DFT results

formula & space group & case & theory & remark & result & lab value \\
\hline
chalcopyrite CdGeAs$_{2}$ & I$\bar{4}$2d & - & SOGGA & - & volume 24.7 Å³ per atom & - \\
ordered YOBr$_{0.5}$I$_{0.5}$ & P4mm & [110]–[001] shear strain: +2.25% & r²SCAN+D3(BJ) & - & energy relative to the unstrained cell 0.478 meV/atom; shear stress 0.311 GPa & - \\
LaTlSe$_{2}$ & R$\bar{3}$m & - & DFT (PBEsol) & - & mean electronic relative permittivity 8.143; long-wavelength refractive index (mean over directions) 2.854; birefringence (extraordinary less ordinary index) 0.016 & - \\
Mo2WAl & P4/mmm & - & DFT (PBEsol) & - & elastic constant C13 200.3 GPa; elastic constant C33 324.6 GPa; elastic constant C44 91.75 GPa; Poisson's ratio (Hill average) 0.344; longitudinal speed of sound in a polycrystal 5.607 km/s; transverse speed of sound in a polycrystal 2.738 km/s & - \\
BaNb$_{2}$O$_{6}$ & C2/m & - & SOGGA & - & lowest optical phonon at the zone centre (negative if imaginary) 84.33 cm⁻¹ & - \\
LaPtZn & P$\bar{6}$m2 & - & PET-OMAD-S (machine-learned potential) & doubtful: it relaxed to a cell whose proportions differ from the given one's by over 8% & formation energy -0.83 eV per atom & - \\
Nb4Ir4Ga2BiSb & I-4 & - & hybrid DFT (HSE06) & without LO-TO splitting & highest zone-center phonon frequency 261 cm⁻¹ & - \\
rutile GeO$_{2}$ & P4$_{2}$/mnm & uniaxial [001] strain of +1% & hybrid DFT (HSE06) & - & theoretical smallest direct gap 3.576 eV & unstrained GeO2 (rutile, P42/mnm): optical gap 5.35 eV (direct-allowed transition) \\
paramontroseite VO$_{2}$ & Pnma & (010) plane strained biaxially by -2.4% & PBEsol+DMFT & - & largest lasting moment of a d shell in the paramagnet 0.692 μB; largest instantaneous moment of a d shell 1.585 μB; mass enhancement of the quasiparticles 2.080 & - \\
HgHfO$_{3}$ & R$\bar{3}$c & - & vdW-DF2 & - & transverse speed of sound in a polycrystal 2.675 km/s; elastic Debye temperature 368.4 K & - \\
Sn$_{5}$CdS$_{6}$ & C2/m & - & DFT (PBEsol) & - & lowest optical phonon at the zone centre (negative if imaginary) 35.51 cm⁻¹ & - \\
PbSbNO$_{2}$ & Ima2 & - & DFT (PBEsol) & - & formation energy -0.58 eV per atom & - \\